## Pd7PtIn2Al2 (Pm)
r2SCAN+rVV10 results
cell volume per atom: 15.3 Å³/atom

## gadolinium dioxycarbonate (No. 60)
DFT-r2SCAN results
cell volume per atom: 12.1 Å³/atom

## Rb₂₂Zn₅As₁₀O (No. 2)
r2SCAN+rVV10 results
cell volume per atom: 38.8 Å³/atom

## HfTi₄N₅ (No. 166)
DFT-r2SCAN results
cell volume per atom: 10.0 Å³/atom

## Ca₅LaCu₁₆Al₇ (No. 8)
DFT-r2SCAN results
cell volume per atom: 17.1 Å³/atom

## Y₃Be₂P₄N₁₁ (No. 100)
PBE0 results
cell volume per atom: 10.9 Å³/atom

## Co₂NiIr (No. 63)
DFT-r2SCAN results
cell volume per atom: 11.7 Å³/atom

## CsCuTeS₃ (No. 198)
r2SCAN+rVV10 results
cell volume per atom: 30.6 Å³/atom

## Ga₃AlO₄F₄ (No. 5)
optB86b-vdW results
cell volume per atom: 10.9 Å³/atom

## NaCaCuSi (No. 31)
DFT-r2SCAN results
cell volume per atom: 24.1 Å³/atom

## KZr₃O₂N₂ (No. 186)
DFT-r2SCAN results
cell volume per atom: 13.1 Å³/atom

## Ho₂(SeO₃)₃ (No. 176)
r2SCAN+rVV10 results
cell volume per atom: 17.0 Å³/atom